## amorphous HfO2 bearing 6.7 OH groups per square nanometer, surface O atom (bonded to H, and to C of the adsorbate; donating an H bond to O; 0.2 Å below the adsorbate-free surface's top heavy atom) beside reacted HCHO (turned into CH3O2 (with OH from the slab, on Hf)), θ = 0.84 nm⁻²
r²SCAN ΔSCF on r²SCAN+rVV10 geometries results
remark: its lab check passed, but had no case like this; one small patch, and a learned potential made the glass; other products may be lower
O 1s core-level binding energy (CLBE, from the surface's pre-adsorption vacuum level, aligned to one measured peak): 536.65 eV
ΔBE(O 1s) vs. the substrate peak: 2.31 eV
initial-state term of ΔEB(O 1s) relative to the substrate line: 0.60 eV
O 1s final-state shift vs. the substrate line: 1.71 eV

## amorphous SiO2 with 4.1 OH per nm², O atom (in a molecule with no bond to the surface; bonded to C; accepting 2 H bonds from O) of intact adsorbed acetic acid, coverage 0.69 per nm²
r²SCAN ΔSCF on r²SCAN+rVV10 geometries results
remark: its lab check passed, but had no case like this; one small patch, and a learned potential made the glass; the surface is metastable, as it has a lower form
O 1s core-level binding energy (CLBE, from the surface's pre-adsorption vacuum level, aligned to one measured peak): 538.35 eV
ΔBE(O 1s) vs. the substrate peak: 0.14 eV
initial-state term of ΔEB(O 1s) relative to the substrate line: 0.03 eV
O 1s final-state shift vs. the substrate line: 0.11 eV

## hydroxylated α-Al2O3(0001) surface with 15.3 bridging OH groups per nm², surface O atom (bonded to H and 2 Al, and to Hf of the adsorbate; donating 2 H bonds to O; level with the adsorbate-free surface's top heavy atom; one of 3 alike) beside intact adsorbed HfF4, θ = 0.73 nm⁻²
r²SCAN ΔSCF on r²SCAN+rVV10 geometries results
remark: its lab check passed, but had no case like this
O 1s core-level binding energy (CLBE, from the surface's pre-adsorption vacuum level, aligned to one measured peak): 535.95 eV
ΔBE(O 1s) vs. the substrate peak: 1.71 eV
initial-state term of ΔEB(O 1s) relative to the substrate line: 1.10 eV
O 1s final-state shift vs. the substrate line: 0.61 eV